Calculated properties

- ordered BaCaSi0.5Ge0.5S4 [Pm]: rev-vdW-DF2 volume 24.9 Å³/atom
- calcium peroxide [Pna21], -2% equibiaxial strain in (001): GGA-PBEsol volume 11.9 Å³/atom
- In3Al2N3P2 [Cm]: GGA-PBEsol volume 16.6 Å³/atom
- PtPd2 [P-3m1], +1% equibiaxial strain in (0001): GGA-PBEsol volume 14.8 Å³/atom
- NbPtAl [F-43m]: GGA-PBEsol volume 18.1 Å³/atom
- ordered In0.6Ga0.2Al0.2P [Cm], at a pressure of 4 GPa: GGA-PBEsol volume 22.1 Å³/atom
- ScIn2AlN4 [R-3m]: PET-OMat-S (machine-learned potential) volume 11.5 Å³/atom
- CaGeN [P4/nmm]: HISS volume 15.7 Å³/atom
- BaAu2Ga2 [I4/mmm]: HSE volume 23.5 Å³/atom
- HfTaRh2 [P-1]: PET-OMat-S (machine-learned potential) volume 17.1 Å³/atom
- CoSn [Cmcm]: r²SCAN volume 16.7 Å³/atom
- Ga4NP3 [R3m]: r²SCAN volume 18.0 Å³/atom